formula, symmetry, system, method, remark, result
anti-CdI2-type Ta2C, -, "Lu atom occupying a Ta lattice site (LuTa), substituted fraction x = 1/18", r²SCAN, -, substitution energy 1.18 eV
MnCaSb2, P4/nmm, "(100) surface, 4.3-Å-thick slab", HISS, not the ground state; doubtful: it includes the strain energy of another functional's geometry, surface energy per unit area 0.47 J/m^2